Simulation summary

According to RPBE, Mn substituting for Mo at the (112)[1-10] symmetric tilt grain boundary in C11b MoSi2 (one solute atom per 0.82 nm²) (remark: not checked against measurements) has an E_seg at the most stable segregation site, relative to a substitutional site in bulk MoSi₂ (negative if bound) of -0.22 eV.